With r²SCAN, we obtain for LaPd3 [I4/mmm, #139] an E_f of -0.70 eV per atom.

Calculations on BaLaInTe3 [C2/m] with a calculation of effective masses (r²SCAN on HSE06's structure, without spin-orbit coupling) yield a hole effective mass in the lightest direction of 0.16 m_0, an effective hole mass mh* along the direction of largest mass of 7.12 m_0, a valence-band DOS effective mass of 2.93 m_0, a minimum same-k energy spacing between the topmost valence band and the next near the valence band maximum of 0.77 eV and a smallest separation ΔE_min to the next band for near-edge hole states of 0.44 eV.

With r²SCAN, we obtain for Na2SiOTe2 [P21] a calculated energy band gap of 2.94 eV.

Calculations on NaCaAgO2 [I4mm, #107] with LAK yield a calculated energy band gap of 2.21 eV.

Calculations on CsAuSe2 [P4/mbm, #127] with HSE yield a calculated direct gap Eg^dir of 2.10 eV.

Calculations on nickel trifluoride (NiF3) [R-3, #148] with derived from harmonic phonons (r²SCAN, with PBE+U's Born charges) yield a volumetric heat capacity at 298 K in the harmonic approximation (r2SCAN) of 3.09 MJ/(m³·K).

With r²SCAN+rVV10 with independent particles and HSE06's gap, where absorption reaches 1 per μm, we obtain for cesium tin bromide (CsSnBr3) [Cmcm, #63] (remark: by direct transitions alone, 0.10 eV above the indirect gap) an absorption onset (α = 1 μm⁻¹) of 2.67 eV.

With r²SCAN+rVV10, we obtain for Ag2HgTiS4 [I-4] an average volume per atom of 23.1 Å³/atom.

With r²SCAN, we obtain for YRuSi [Pnma, #62] a current spin polarization P (majority minus minority) of 0.0 %, a minimum plasma frequency over all directions of 2.03 eV, a maximum directional plasma frequency ωp,max of 3.70 eV, a bulk resistivity times mean free path, ρ0λ of 16.8 10⁻¹⁶ Ω m², a best-axis ρλ product of 11.6 10⁻¹⁶ Ω m² and a (ρλ)_max (worst axis) of 30.4 10⁻¹⁶ Ω m².

Calculations on Rb2LiScCl6 [Fm-3m] with HSE yield a calculated energy band gap of 5.35 eV.

With HSE, we obtain for barium iodide (BaI2) [P4/nmm, #129] a calculated energy band gap of 3.94 eV.

With r²SCAN+rVV10, we obtain for KLaRhH6 [Pmmm] a current spin polarization P (majority minus minority) of 0.0 %, an rms group velocity of electrons at the Fermi energy of 7.77 10⁵ m/s, a minimum plasma frequency over all directions of 0.66 eV, a bulk resistivity times mean free path, ρ0λ of 44.0 10⁻¹⁶ Ω m², a best-axis ρλ product of 17.0 10⁻¹⁶ Ω m² and a (ρλ)_max (worst axis) of 385.4 10⁻¹⁶ Ω m².

Calculations on NiHg2In2 [Pn-3m, #224] with r²SCAN yield an average volume per atom of 22.4 Å³/atom.

With HSE, we obtain for Cs2AgVS4 [Fddd, #70] a calculated direct gap Eg^dir of 2.60 eV.

With r²SCAN, we obtain for SrLuTcH6 [P63mc, #186] a net spin moment of 0.00 μB/atom.

With GGA-PBE, we obtain for Na3ScAg2 [P4/mmm, #123] a D_calc of 3.43 g/cc, an energy above the convex hull of competing phases of 62 meV/atom, a cohesion energy of 2.17 eV per atom and an electronic DOS g(EF) of 0.54 per eV per atom.

Calculations on palladium triphosphide (PdP3) [Im-3, #204] with GGA-PBEsol yield a PBEsol orientation-averaged coefficient of linear thermal expansion α at 300 K in the full quasiharmonic approximation of 8.1 10⁻⁶/K and a proportion of the expansion from γ > 0 modes offset by γ < 0 modes at 300 K in PBEsol of 0.0 %.

Calculations on Cu2ZnGa [Pmmn, #59] with PBEsol, quasi-harmonic to first order yield an αL (directional mean, 300 K, PBEsol) of 19.1 10⁻⁶/K, a GGA-PBEsol mean Grüneisen coefficient at 300 K of 2.32 and an isochoric thermal pressure coefficient at 300 K calculated with the PBEsol functional of 7.27 MPa/K.

Calculations on Tl2Ba2O3 [R-3m] with r²SCAN yield a calculated energy band gap of 2.20 eV.

With r²SCAN+D4, we obtain for Al2ZrTe4Cl2 [P-3m1, #164] an average volume per atom of 31.8 Å³/atom.

With r²SCAN, we obtain for Zn2InTe2Cl3 [C2, #5] an average volume per atom of 31.2 Å³/atom.

Calculations on CsAg2VO4 [I-42m, #121] with r²SCAN yield an average volume per atom of 16.7 Å³/atom.

With r²SCAN+rVV10, we obtain for Zr2N2ICl [Pmmn] a me* of 0.51 m_0.

Calculations on Tl2CaSe2 [R-3m, #166] with r²SCAN+rVV10 yield a conduction-band density of states effective mass of 2.73 m_0, a minimum directional electron effective mass of 0.98 m_0, an electron effective mass in the heaviest direction of 1.03 m_0, an interband spacing to the next-higher band at the electron band edge of 0.62 eV, a valence-band DOS effective mass of 0.32 m_0 and a hole effective mass in the lightest direction of 0.18 m_0.